{"formula": "AgBiF4", "sg": "P4/mmm, No. 123", "xc": "r2SCAN", "electron polaron coupling constant α": 3.89, "polaron binding energy E_pol (electron) [meV]": 167, "electron polaron mass [m_0]": 1.3, "hole Fröhlich parameter α_h": 17.3, "⟨ħω_LO⟩ [meV]": 41}
{"formula": "Sr2ZnAsP", "sg": "Cmc21, No. 36", "xc": "r²SCAN+rVV10", "vibrational Helmholtz free energy at 50 K [meV/atom]": 27, "vibrational Helmholtz free energy at 100 K [meV/atom]": 22, "vibrational Helmholtz free energy at 200 K [meV/atom]": 0.0, "vibrational Helmholtz free energy at 298 K [meV/atom]": -33, "vibrational Helmholtz free energy at 600 K [meV/atom]": -178, "vibrational Helmholtz free energy at 1000 K [meV/atom]": -430}
{"formula": "BaSnTeO6", "sg": "P312", "case": "at 300 K", "xc": "r2SCAN", "100 × F_cubic/F_harmonic at classical thermal displacements": 14, "percentage contribution of four-phonon processes to the scattering of heat-carrying phonons": 7, "percentage contribution of tunneling to thermal conductivity": 2}
{"formula": "Ge3Si13", "sg": "P1, No. 1", "xc": "HSE06 + spin-orbit coupling", "largest principal value of the undoped σ/τ tensor at 600 K [×10¹⁸ per Ω m s]": 0.00035, "largest principal value of the undoped σ/τ tensor at 900 K [×10¹⁸ per Ω m s]": 0.021, "undoped electrical conductivity over relaxation time along the second principal axis at 600 K [×10¹⁸ per Ω m s]": 0.00034, "undoped electrical conductivity over relaxation time along the second principal axis at 900 K [×10¹⁸ per Ω m s]": 0.021, "undoped electrical conductivity over relaxation time along the third principal axis at 600 K [×10¹⁸ per Ω m s]": 0.00032, "undoped electrical conductivity over relaxation time along the third principal axis at 900 K [×10¹⁸ per Ω m s]": 0.019}